free-standing wurtzite (P6_3mc) GaN(0001) slab with 7 cation layers, 2×2 supercell, 3 × (OH⁻ on the +P face, H⁺ on the −P face), 1 Y_Ga per 35 Å² cell in the outermost +P cation layer / r²SCAN+rVV10 (remark: not checked against measurements) / mean effective coordination number of Y: 5.7 / mean bond length of Y: 2.328 Å / mean Bader charge of Y: 2.19 e / mean change in the bond vectors far from the dopants: 0.00 Å
freestanding anatase (I41/amd) TiO2 (101) slab with 6 cation layers, bare 2×1 supercell of 39 Å² with 1 Y substituting for Ti and 1 interstitial H, dopants at mid-film / r²SCAN+rVV10 (remark: not checked against measurements) / mean effective coordination number of Y: 5.8 / mean bond length of Y: 2.171 Å / mean Bader charge of Y: 2.25 e / shortest distance from Y to H: 2.75 Å / mean change in the bond vectors far from the dopants: 0.02 Å
a free-standing (-111) film of 6 cation layers cut from monoclinic (P21/c) ZrO2, bare, doped with 1 Y for Zr and 1 interstitial H per 44 Å² cell, dopants in the middle layers / r²SCAN+rVV10 (remark: not checked against measurements) / mean effective coordination number of Y: 6.8 / mean bond length of Y: 2.259 Å / mean Bader charge of Y: 2.24 e / shortest distance from Y to H: 2.69 Å / mean change in the bond vectors far from the dopants: 0.02 Å